DFT results

- amorphous SiO$_{2}$ slab bearing 4.1 OH per square nanometer of surface, band of the antisymmetric Si-O stretch of O bonded to two Si (mixed with the O-C stretch of CH3 bonded to O; one mode per cell) at the reacting site after the step O-H* + Si(nPr)(OMe)3 → O-Si(OMe)3* + C3H8, 1.5 nm² surface cell: rev-vdW-DF2 (remark: not checked against measurements; one small patch, and a learned potential made the glass; the product may have lower forms) integrated IR absorption intensity per cell, polarised along the surface normal 89 km/mol